Calculations on ThNF (#166) with r²SCAN with HSE06 band edges yield a p-type limit of EF − EV of 0.84 eV and an n-type pinning energy below the conduction band minimum of 0.18 eV.
Calculations on Ruddlesden–Popper Ba3Zr2O7 with r²SCAN with HSE06 band edges yield a p-type limit of EF − EV of 0.99 eV and an n-type pinning energy below the conduction band minimum of -0.44 eV.
Calculations on rhombohedral Bi2Te3 with r²SCAN+rVV10 with HSE06 band edges yield a p-type limit of EF − EV of -0.15 eV and an n-type pinning energy below the conduction band minimum of -0.02 eV.
Calculations on Ca3Al2O6 (#139) with r²SCAN with HSE06 band edges yield a p-type limit of EF − EV of 0.22 eV and an n-type pinning energy below the conduction band minimum of 0.64 eV.